Calculated properties

chalcopyrite silver aluminum selenide by PET-OMat-S (machine-learned potential) -> bulk modulus 52 GPa
Chevrel-phase SrMo$_6$Se$_8$, titanium substituting for molybdenum, substituted fraction x = 1/12 by SevenNet-l3i5 (machine-learned potential) -> substitution energy -1.52 eV
B19 MoRh in Pmma, (001) face, 4.8 Å thick by DFT (r2SCAN) -> calculated band gap 0.00 eV [experiment: bulk MoRh (phase not stated): band gap 0 eV (a metal, no gap)]
lithium fluorosulfonate in C2/m, isolated sheet, 1 monolayer by rVV10 -> energy of formation -1.82 eV per atom
Ti2IrSi2 in C2/m, (010) surface, 7.7 Å film by DFT (PBEsol) -> work function 4.59 eV
CaCrNiAs$_2$ in I-4m2, copper substituting for chromium, substituted fraction x = 1/5 by BEEF-vdW -> density of states within about 0.4 eV of the Fermi level 0.557 states/eV per atom, spin polarisation near the Fermi level 23.93 %, net spin moment of the cell 5.793 μB, largest spin moment on one atom 1.949 μB
La$_2$PtPd$_5$ in Pbam by DFT (PBEsol) -> density of states within about 0.4 eV of the Fermi level 0.387 states/eV per atom
La$_2$PdNiSb$_2$ in P-6m2, (11-20) face, 9.0 Å thick by DFT (r2SCAN) -> electron affinity 3.50 eV